Calculated properties

crystal, symmetry, case, functional, remark, result
molybdenum monophosphide, #187, "vacancy-mediated migration of gallium, Mo-site substitutional–vacancy pair, vacancy also on the Mo site", r²SCAN, not checked against measurements; a structure wasn't relaxed in its final electronic state; activation energies built on it missed their lab check, "in-plane migration barrier, (001) plane 3.82 eV; upper bound on the barrier to 3D long-range migration, Em 5.07 eV; maximum saddle-point energy of the dopant-moving jumps, with the lowest dopant–vacancy pair as zero 3.82 eV"
gaseous Mn(CH3CH2O)Cp, -, -, ωB97X-D3(BJ), -, molecular dipole moment 1.36 D
titanium trialuminide, #139, "Br bound to the Al vacancy, lowest-energy Al site, Br coordinated by 4 Ti and 8 Al, vacancy formation energy included, Br from HBr releasing H2, Al referenced to the pure element", r²SCAN, not checked against measurements, solution energy without ZPE correction 2.52 eV; zero-point-corrected energy of solution ΔE_sol 2.52 eV
a-In-Zn-O (cation ratio In:Zn = 2:1), -, "O atom (bonded to 3 In at 2.09 to 2.17 Å), non-defective cell, melt-quench realization 3", HSE06 on r²SCAN geometries, such values missed their lab check; a learned potential made the glass, ¹⁷O quadrupolar coupling constant C_Q -4.74 MHz
Ge(111) with a single hydrogen atom chemisorbed on each first-layer germanium atom, -, "etch step (*Ge)GeH3 + *Ge-H → *Ge + *Ge + GeH4(g) (GeH4 leaving, with a neighbour's H; once the site has reacted with 2 H2), A_cell = 1.25 nm²", HSE06-D3(BJ)//r²SCAN+rVV10, r2SCAN+rVV10 missed its lab check on barriers, activation energy 1.36 eV
Zr(NEtMe)4 adsorbed on bare β-Si3N4(0001), -, "coverage 0.67 per nm², intact", r²SCAN+rVV10, "partly dissociated, with a bond stretched by over 18%; the surface is metastable, as it has a lower form", Bader net charge on the adsorbed molecule or its fragments -0.30 e; shift in the local vacuum level above the surface upon adsorption -1.48 eV
Co(CO)2 adsorbed on the Al/Co-terminated (110) surface of CoAl precovered with Al at 13.2 nm⁻², -, slab cell with a surface area of 0.91 nm², RPBE//rev-vdW-DF2, the same calculation in rev-vdW-DF2 missed its lab check on clean surfaces; a ligand is bound by another atom than usual, ΔE_ads relative to the clean surface (positive = weaker adsorption) -0.76 eV
otherwise H-saturated Si(110) surface, -, "band of the Si-H stretch of SiH bonded to three Si (2 modes per cell) at the reacting site before the step Br* + H* → HBr(g) (at two bonded surface atoms (Ge-Br and Ge-H)), 1.3 nm² per periodic cell", rev-vdW-DF2, -, harmonic freq. (intensity-weighted avg.) 2107 1/cm
hexagonal boron nitride, -, "complex formed by magnesium at the boron position and magnesium at the boron position, at the measured lattice, charge -1, spin 1/2, about C1 symmetry, nucleus: Mg with 4 N at 1.92 to 2.27 Å, part of the defect, 1.92 Å from the atom with the most spin", r²SCAN on HSE06 geometries, "this charge is never the stable one; the sign means little, as η is near 1", e²qQ/h for ²⁵Mg 10.9 MHz
an extra Ag atom in amorphous Ga2O3, -, "charge +1, Fermi level at mid-gap, mean over cells' lowest sites", DD-PBE0 on r²SCAN geometries, not checked against measurements; a learned potential made the glass, solution energy (atomic Ag reference) -2.66 eV
niobium monophosphide, #109, "unsupported (112) film with a thickness of 0.66 nm, made, 6 atomic layers thick, different top and bottom surfaces, ordered adsorption of F (3.4 atoms/nm²) on the Nb-terminated top only, conduction along [1-10] at 300 K", PBEsol + non-self-consistent spin-orbit coupling on rescaled r²SCAN geometries, not checked against measurements; functionals differ widely on its moments, width-normalized ballistic conductance at ΔEF = -0.2 eV 1.55 G₀/nm; width-normalized ballistic conductance at ΔEF = -0.1 eV 2.12 G₀/nm; width-normalized ballistic conductance at ΔEF = +0.1 eV 3.86 G₀/nm; width-normalized ballistic conductance at ΔEF = +0.2 eV 3.39 G₀/nm
Ga dangling bond (backed by two As and one O) with Si in place of the Ga near the interface of Al2O3 on Ga-terminated GaAs(001), -, "d = 0.7 Å into GaAs, measured from interface 1 (Al2O3 on the upper, cation-terminated (001) face of GaAs)", HSE06, one site in one model; this method missed its lab check, isotropic 29Si hyperfine parameter at the most spin-polarized atom in charge state -1 -75.2 MHz
the product complex of the gas-phase ligand exchange Co(acac)2 + Si2H6 → CoH(acac) + CH3C(O)CHC(CH3)OSiH2SiH3, -, quartet; acac: acetylacetonate, PW6B95-D3(BJ)//ωB97X-D3(BJ), not checked against measurements, ΔH(298 K) relative to separated reactants 72.8 kJ mol⁻¹
a-In–Ga–Zn–O with cation ratio In:Ga:Zn = 3:2:1, -, "Ga atom (bonded to 4 O; 3.74 Å from the defect) at an O vacancy (charge 0; the missing O was bonded to 3 In and 1 Zn; nearest metals In at 1.9 Å, Zn at 1.9 Å, In at 2.1 Å, In at 3.2 Å and Zn at 3.5 Å)", r²SCAN, such values missed their lab check; a learned potential made the glass; it may ionize in a larger cell, ⁷¹Ga C_Q 15.7 MHz; quadrupolar asymmetry parameter ηQ 0.30
a (111) superlattice of perovskite SrZrO3 and BaZrO3, -, "3 and 1 cation planes in turn, stress-free, space group P21", r²SCAN+rVV10, not checked against measurements, maximum deviation of oxygen from its ideal crystallographic position 0.45 angstrom
a-In-Ga-O (cation ratio In:Ga = 1:2), -, "Ga atom (bonded to 5 O; 2.57 Å from the defect) at interstitial H (charge -1; as a hydroxyl; nearest metals Ga at 2.5 Å, Ga at 2.6 Å, In at 2.8 Å, In at 3.0 Å and In at 3.1 Å)", HSE06 on r²SCAN geometries, "such values missed their lab check; a learned potential made the glass; metals trap two of the electrons, and in HSE06 such forms are almost never as stable as charge +1; includes a lasting rearrangement of the glass", ⁷¹Ga C_Q 27.3 MHz